DFT results

Compound  Symmetry  System  Method  Remark  Result
Re-Cr compound Re2Cr  P-3m1  (0001) face, thickness t = 6.6 Å  PBEsol  doubtful  density of states within about 0.2 eV of the Fermi energy 0.758 states/eV per atom
MnCoSn2O6  R3  -  SevenNet-l3i5 (machine-learned potential)  not the ground state  Voigt–Reuss–Hill shear modulus 46.92 GPa; E_VRH 126.8 GPa; maximum phonon frequency at Γ (simulation cell) 586.6 1/cm; mixing energy relative to CoSnO3 and MnSnO3 in the R32 structure 2.554 meV atom⁻¹